Computed values

rhombohedral LaB2C(11-23) surface in R-3m was studied in r2SCAN, where its E_surf equals 1.24 J/m2.
Within r2SCAN, the (20-23) surface of Ca3C3Se in P-6m2 (remark: may be polar) is found to have an E_surf of 0.90 J/m2.
Within PBEsol, orthorhombic La-Au compound La2Au(111) surface in Pnma (remark: perhaps lowered by a distortion) is found to have an E_surf of 0.96 J/m2.
Within r2SCAN, a (012) slab of triclinic potassium bismuth oxide (K3BiO) in P1 (remark: may be polar) is found to have an E_surf of 0.21 J/m2.
A (110) slab of tetragonal thorium telluride (ThTe4) in P4/mcc was studied in r2SCAN+rVV10, where its E_surf equals 0.21 J/m2.
A (103) slab of tetragonal rhenium aluminum silicide (ReAlSi) in I4mm was studied in r2SCAN (remark: may be polar), where its E_surf equals 2.69 J/m2.
triclinic Bi12IrTa2ReO28(01-1) surface in P1 was studied in r2SCAN, where its E_surf equals 0.61 J/m2.
A (113) slab of orthorhombic thulium zirconium germanide (TmZrGe4) in Amm2 was studied in r2SCAN, where its E_surf equals 1.24 J/m2.
A (20-1) slab of monoclinic yttrium tin tantalum oxide (Y8SnTa3O21) in C2 was studied in r2SCAN, where its E_surf equals 1.17 J/m2.
cubic As2S9(310) surface in I2_13 was studied in r2SCAN+rVV10 (remark: perhaps lowered by a distortion), where its E_surf equals 0.08 J/m2.
Within r2SCAN, the (100) surface of Y2Nb2O7 in I41md is found to have an E_surf of 1.17 J/m2.
monoclinic Y-Co-Ir-Al compound Y4CoIr3Al4(11-2) surface in Pm was studied in r2SCAN, where its E_surf equals 1.49 J/m2.